Simulation summary

PET-OMat-S (machine-learned potential) run on Mg6Se4TeS in Cm finished: shear modulus (Hill average) = 14.95 GPa, Young's modulus (Hill average) = 40.29 GPa, Poisson's ratio (Hill average) = 0.347, longitudinal speed of sound in a polycrystal = 4.516 km/s, transverse speed of sound in a polycrystal = 2.183 km/s, elastic Debye temperature = 242.3 K